First-principles data

formula, system, theory, remark, result
W(110)–monoclinic HfO2(010)–W(110) junction with O added at an areal density of 5.6 nm⁻², W atom (bonded to 2 O at 1.96 to 2.19 Å and 8 W at 2.71 to 3.31 Å; bonded to the added O; in the electrode's outer plane) at interstitial O (1.3 Å outside the electrode's outer plane) in a stack, r²SCAN, one small model of the interface, Bader charge of W (ground state) 0.73 e
pristine W(110), "surface W atom (bonded to 10 W, and to 2 C and Ru of the adsorbate; 0.1 Å above the adsorbate-free surface's top heavy atom) beside intact adsorbed Ru(EtCp)2, adsorbed at an areal density of 0.88/nm²", r2SCAN on r2SCAN+rVV10 geometries, "partly dissociated, with a bond stretched by over 18%", "Bader charge of W (ground state) 0.42 e; Bader charge of W (with the core hole, counting its charge) -0.17 e"